Simulation summary

Task: estimate the HSE06 result for hexagonal CaCdHP [No. 186] (+2% biaxial strain parallel to (0001), zero out-of-plane strain).
Answer: calculated energy band gap 2.0 eV

When unstrained Mg2S4Sn (orthorhombic, Pnma) is measured, the band gap is 2.05 eV (approximate).
Q: What does GLLB-SC give for tetragonal Mg₂S₄Sn [No. 121] ((100) plane strained biaxially by +1.2%)?
A: The calculated energy band gap is 4.6 eV.

Task: estimate the HSE06 result for TiPtNi2Ge2 [P4mm].
Answer: calculated energy band gap 0.0 eV

Q: What does r2SCAN give for tetragonal Hg₂SSe₃Zn₂ [No. 113]?
A: The calculated energy band gap is 0.4 eV.

Task: estimate the M06-SX result for ZrAu3 [Pmmn].
Answer: calculated energy band gap 0.0 eV

In the lab, In0.4Ga0.6As (alloy, F-43m) shows a band gap of 0.9 eV (polycrystal, direct, n-type, extrapolated to 0 K, optical absorption).
Task: estimate the LAK result for orthorhombic ordered In₀.₄Ga₀.₆As [No. 44] ((001) plane strained biaxially by +3%).
Answer: calculated energy band gap 0.2 eV

Task: estimate the HSE06 result for tetragonal BrFRb [No. 139].
Answer: calculated energy band gap 3.7 eV

Q: What does HSE06 give for tetragonal AsBaCdF [No. 129] (+0.75% [001] uniaxial strain)?
A: The calculated energy band gap is 1.7 eV.

Q: What does MS-PBEl give for tetragonal Au₄Mg₃Mn [No. 139] ((001) plane strained biaxially by +0.75%)?
A: The calculated energy band gap is 0.0 eV.

Q: What does GW (G0W0@r2SCAN) give for rhombohedral Pb₄Se₅Sn [No. 166] (at 1.5 GPa)?
A: The calculated energy band gap is 0.3 eV.

Task: estimate the HISS result for triclinic C₆H₆N₄O₂ [No. 2] ((001) plane strained biaxially by -3%).
Answer: calculated energy band gap 4.6 eV

Q: What does r2SCAN+rVV10 give for trigonal Se₇TaTeW₃ [No. 156]?
A: The calculated energy band gap is 0.0 eV.